First-principles data

According to MACE-MPA-0 (machine-learned potential), Ta5Os (space group P4/mmm) has a bulk elastic modulus of 263 GPa.
According to GGA-PBEsol, GaCd5Mn2 (space group Pbam) has a bulk elastic modulus of 79 GPa.